r²SCAN gives a Zn atom (with a share of the trapped electrons; neighbours O at 1.95, 2.01 and 2.07 Å; nearest metal Ga at 2.41 Å; 1.89 Å from the defect) at an O vacancy holding one H (charge -1; as H on metal; the missing O was bonded to 1 In, 1 Ga and 1 Zn; nearest metals Ga at 1.8 Å, Zn at 1.9 Å, Zn at 2.5 Å, In at 2.7 Å and Ga at 3.6 Å) in amorphous indium gallium zinc oxide with an atomic ratio of In:Ga:Zn = 2:1:2 (remark: a learned potential made the glass; it may ionize in a larger cell; metals trap two of the electrons, and in HSE06 such forms are almost never as stable as charge +1) a sphere-projected s population difference for the same atom (defective minus defect-free) of 0.08.
r²SCAN gives an In atom (with a share of the trapped electrons; neighbours O at 2.16, 2.25, 2.27 and 2.28 Å; nearest metal Zn at 2.72 Å; 1.8 Å from the defect) at an O vacancy (charge 0; the missing O was bonded to 2 In and 2 Zn; nearest metals Zn at 1.4 Å, In at 1.8 Å, Zn at 2.3 Å, In at 3.1 Å and Zn at 3.2 Å) in amorphous indium gallium zinc oxide with an atomic ratio of In:Ga:Zn = 1:3:2 (remark: a learned potential made the glass) a sphere-projected s population difference for the same atom (defective minus defect-free) of 0.14.
r²SCAN gives an In atom (with a share of the trapped electrons; neighbours O at 2.14, 2.17, 2.23 and 2.30 Å; nearest metal In at 2.92 Å; 1.81 Å from the defect) at an O vacancy holding one H (charge -1; as H on metal; the missing O was bonded to 4 In; nearest metals In at 1.8 Å, In at 1.9 Å, In at 2.1 Å, In at 2.8 Å and Ga at 3.7 Å) in amorphous indium gallium zinc oxide with an atomic ratio of In:Ga:Zn = 5:1:3 (remark: a learned potential made the glass; it may ionize in a larger cell; metals trap two of the electrons, and in HSE06 such forms are almost never as stable as charge +1) a sphere-projected s population difference for the same atom (defective minus defect-free) of 0.12.
r²SCAN gives a Ga atom (with a share of the trapped electrons; neighbours O at 1.95, 1.96, 1.97 and 2.01 Å; nearest metal Ga at 2.50 Å; 1.85 Å from the defect) at an O vacancy (charge 0; the missing O was bonded to 4 Ga; nearest metals Ga at 1.9 Å, Ga at 1.9 Å, Ga at 2.4 Å, Ga at 2.8 Å and Ga at 3.1 Å) in amorphous In-Ga-O with In:Ga = 1:5 (remark: a learned potential made the glass; includes a lasting rearrangement of the glass) a sphere-projected s population difference for the same atom (defective minus defect-free) of 0.07.
r²SCAN gives a Ga atom (with a share of the trapped electrons; neighbours O at 1.86, 1.97 and 1.97 Å; nearest metal Ga at 2.62 Å; 1.56 Å from the defect) at an O vacancy (charge 0; the missing O was bonded to 3 Ga; nearest metals Ga at 1.6 Å, Ga at 1.7 Å, Ga at 1.8 Å, Ga at 3.2 Å and Ga at 3.4 Å) in amorphous form of Ga<sub>2</sub>O<sub>3</sub> (remark: a learned potential made the glass) a sphere-projected s population difference for the same atom (defective minus defect-free) of 0.10.
r²SCAN predicts that a Ga atom (with a share of the trapped electrons; neighbours O at 1.92, 1.94 and 1.97 Å; nearest metal Ga at 2.48 Å; 1.56 Å from the defect) at an O vacancy with one H 2.9 Å away (charge -1; as H on metal; the missing O was bonded to 3 Ga; the metals nearest to the vacant site are Ga at 1.6 Å, Ga at 1.6 Å, Ga at 2.1 Å, Ga at 3.4 Å and Ga at 3.4 Å) in amorphous Ga-Zn-O with Ga:Zn = 5:1 (remark: a learned potential made the glass; metals trap two of the electrons) has a sphere-projected s population difference for the same atom (defective minus defect-free) of 0.14.
r²SCAN gives an In atom (with a share of the trapped electrons; neighbours O at 2.12, 2.26, 2.41, 2.46 and 2.53 Å; nearest metal Ga at 3.24 Å; 1.85 Å from the defect) at an O vacancy (charge 0; the missing O was bonded to 2 In and 1 Ga; nearest metals In at 1.9 Å, In at 2.1 Å, Ga at 2.1 Å, In at 3.4 Å and In at 3.5 Å) in amorphous In-Ga-O with In:Ga = 3:1 (remark: a learned potential made the glass; it may ionize in a larger cell) a sphere-projected s population difference for the same atom (defective minus defect-free) of 0.14.
r²SCAN gives an In atom (with a share of the trapped electrons; neighbours O at 2.15, 2.25, 2.27 and 2.55 Å; nearest metal Zn at 2.73 Å; 1.64 Å from the defect) at an O vacancy with one H 3.6 Å away (charge -1; as H on metal; the missing O was bonded to 4 Zn; the metals nearest to the vacant site are Zn at 1.6 Å, In at 1.6 Å, Zn at 1.9 Å, Zn at 3.3 Å and Zn at 3.5 Å) in amorphous indium gallium zinc oxide with an atomic ratio of In:Ga:Zn = 1:3:6 (remark: a learned potential made the glass; metals trap two of the electrons, and in HSE06 such forms are almost never as stable as charge +1) a sphere-projected s population difference for the same atom (defective minus defect-free) of 0.20.